First-principles data

Calculations on a freestanding (001)-oriented ZrO2 thin film 6 cation layers thick, cut from the ferroelectric orthorhombic Pca2_1 phase (polar axis c, with 2 × (F⁻ added on the positive face and O replaced by F on the negative face) per 27 Å² cell, faces named by its polarization as cut) with HSE06 on r2SCAN+rVV10 geometries (remark: not checked against measurements; the film left that phase as it relaxed, and what it became depends on the search; rough, as the bare film leaves this phase) yield an energy change from the bare film (per pair of charges put on the faces, taking up HF and giving off H2O, negative if favorable) of -2.635 eV.
Calculations on a t-HfO2 (101) slab in vacuum (P42/nmc, 5 cation layers) (indexed on a 3.6 × 3.6 × 5.2 Å cell, with 4 HF taken up on each face per 45 Å² cell) with LDA on r2SCAN+rVV10 geometries (remark: not checked against measurements; the bare film is only metastable; it may have no barrier to the lower form; only metastable) yield an energy change from the bare film (per HF taken up, negative if favorable) of -1.833 eV.
Calculations on a freestanding (101)-oriented Hf0.5Zr0.5O2 thin film 8 cation layers thick, cut from the ferroelectric orthorhombic Pca2_1 phase (polar axis c, Hf and Zr in alternate planes, with 1 × (O replaced by 2 Cl) on each face per 37 Å² cell) with PBEsol on r2SCAN+rVV10 geometries (remark: not checked against measurements; includes the effect of the field from its faces' net charge; the bare film is only metastable; it may have no barrier to the lower form; only metastable) yield an energy change from the bare film (per O replaced by 2 Cl, taking up HCl and giving off H2O, negative if favorable) of -2.447 eV.